{"compound": "In2GaAlAs4", "space_group": "Pmm2", "method": "r²SCAN+D3(BJ)", "B_0 [GPa]": 68}
{"compound": "Ti3VC4", "space_group": "Pm-3m", "method": "DFT-PBEsol", "B_0 [GPa]": 283}
{"compound": "SnSiO4", "space_group": "Cmmm", "method": "DFT (LDA)", "B_0 [GPa]": 262}
{"compound": "Cu2HgCl4", "space_group": "I-42m", "method": "GFN1-xTB (tight binding)", "remark": "doubtful: it relaxed to a cell whose proportions differ from the given one's by over 8%", "B_0 [GPa]": 17}
{"compound": "Ti3IrSi4", "space_group": "Pm", "method": "PET-OMat-S (machine-learned potential)", "B_0 [GPa]": 157}
{"compound": "LaScSi2O7", "space_group": "C2", "method": "DFT-PBE", "B_0 [GPa]": 132}
{"compound": "Ga2NbSbO8", "space_group": "Cm", "method": "MACE-MPA-0 (machine-learned potential)", "B_0 [GPa]": 153}
{"compound": "CoCu2", "space_group": "P-3m1", "method": "PET-OMat-S (machine-learned potential)", "B_0 [GPa]": 157}
{"compound": "ordered AlP0.25As0.75", "space_group": "P3m1", "method": "DFT (LDA)", "B_0 [GPa]": 78}
{"compound": "MnRuCo2Sn2", "space_group": "P-3m1", "method": "PET-OMat-S (machine-learned potential)", "B_0 [GPa]": 161}
{"compound": "ordered Zn0.875Hg0.125Se0.75Te0.25", "space_group": "Amm2", "method": "PET-OMAD-S (machine-learned potential)", "B_0 [GPa]": 57}
{"compound": "Pt6ZnAl", "space_group": "P4/mmm", "method": "MACE-MPA-0 (machine-learned potential)", "B_0 [GPa]": 215}
{"compound": "CSi3", "space_group": "P3m1", "method": "GFN1-xTB (tight binding)", "B_0 [GPa]": 115}
{"compound": "Hf2NbO6", "space_group": "P-3m1", "method": "MACE-MPA-0 (machine-learned potential)", "B_0 [GPa]": 272}
{"compound": "Hf2Ta5C7", "space_group": "I4/mmm", "method": "SevenNet-0 (machine-learned potential)", "B_0 [GPa]": 308}
{"compound": "ZnNi3O4", "space_group": "R-3m", "method": "rigid-ion Morse (force field)", "B_0 [GPa]": 193}
{"compound": "ordered ZrTa0.5Nb0.5N2", "space_group": "P-6m2", "method": "DFT-PBEsol", "B_0 [GPa]": 304}
{"compound": "Ag2PbAsI", "space_group": "P3m1", "method": "PBE+D3", "B_0 [GPa]": 34}
{"compound": "ZrCr3N4", "space_group": "Cmmm", "method": "PET-OMat-S (machine-learned potential)", "B_0 [GPa]": 210}
{"compound": "CdCu2O3", "space_group": "P3m1", "method": "PET-OMat-S (machine-learned potential)", "B_0 [GPa]": 110}
{"compound": "In2AlP2As", "space_group": "P3m1", "method": "PBE+D4", "B_0 [GPa]": 68}
{"compound": "HfSiC2", "space_group": "Cm", "method": "PET-MAD-S 1.6 (machine-learned potential)", "B_0 [GPa]": 193}
{"compound": "AlPS4", "space_group": "I-4", "method": "PET-OMAD-S (machine-learned potential)", "B_0 [GPa]": 24}
{"compound": "awaruite (Ni3Fe)", "method": "DFT-PBEsol", "B_0 [GPa]": 224}